Simulation summary

## ordered Ga$_{0.25}$Al$_{0.75}$N (space group P$\bar{4}$3m), (001) biaxial strain, ε = -1.6%
DFT-PBEsol results
ε$_s$: 9

## CPb3 (space group P-4m2), +3% biaxial strain in the (001) plane
DFT-PBEsol results
lattice strain perpendicular to the (001) planes: -2.445 %

## CrFeGa2 (space group P4/mmm), +2.4% uniaxial strain along [110]
DFT-PBE results
mean density of states in a window of roughly ±0.4 eV centred on E$_F$: 0.730 states/eV per atom
highest spin moment of any atom: 2.767 μ_B
strain energy per atom: 3.934 meV atom⁻¹
uniaxial stress (+ tensile, − compressive): 4.138 GPa

## NbSc$_2$Se$_6$Ta (space group R3), (0001) biaxial strain, ε = +2%
SevenNet-0 (machine-learned potential) results
strain energy per atom: 5.552 meV atom⁻¹
mean biaxial stress (tension positive): 1.899 GPa

## GaO$_4$Ta (space group P1)
DFT-PBEsol results
remark: doubtful: it includes the strain energy of another functional's geometry
E$_{form}$: -2.3 eV per atom

## As$_2$PYZn$_3$ (space group P$\bar{6}$m2)
PET-OMAD-S (machine-learned potential) results
V/N: 25 Å3/atom

## Mn$_{12}$P$_7$Sc$_2$ (space group P$\bar{6}$)
DFT-PBE results
net spin moment: 0.9 μB per atom

## Au$_3$NiSn$_4$ (space group Pmma)
LDA (VWN) results
calculated electronic band gap: 0.0 eV

## InNbO$_4$ (space group Cmmm)
DFT-PBEsol results
E$_{form}$: -2.3 eV per atom

## ordered Sc$_{0.5}$In$_{0.5}$N (space group P4/mmm)
DFT-PBEsol results
V/N: 12 Å3/atom

## TaTe$_4$Zr (space group P$\bar{3}$m1), -1.5% uniaxial deformation along [11$\bar{2}$0]
DFT (LDA) results
mean density of states in a window of roughly ±0.2 eV centred on E$_F$: 0.549 states/eV per atom
strain energy per atom: 1.717 meV atom⁻¹
uniaxial stress (+ tensile, − compressive): -1.332 GPa

## Cd$_4$HgS$_2$Te$_3$ (space group Cm)
DFT-PBE results
a-axis length: 14.92 Å
b-axis length: 4.503 Å
lattice parameter c: 11.00 Å
density: 5.695 g/cm^3
⟨d$_{NN}$⟩: 2.662 Å
angle between the a and c axes of the conventional cell: 120.0 °